DFT results

1. reaction Ru(dmbd)(CO)3* → Ru(CH3C(CH)C(CH2)CH3)(CO)3* + H* on Ru(0001) precovered with 10.1 H per nm², 1.59 nm² cell, dmbd: 2,3-dimethylbutadiene: rev-vdW-DF2 (remark: this method missed its lab check on clean surfaces' barriers; the search may have missed a lower arrangement of the layer; it binds differently on the clean surface) transition-state energy relative to that on the clean surface, both referenced to the gas phase 1.03 eV
2. sinoite (Si₂N₂O), point defect Ge(Si), charge -1, spin 1/2, about C1 symmetry, nucleus: Si with 1 O at 1.61 Å and 3 N at 1.73 to 1.75 Å, 2.99 Å from the atom with the most spin: r2SCAN on HSE06 geometries (remark: this charge is never the stable one) spin-up minus spin-down electron count in the atom's Voronoi cell 0.003 electrons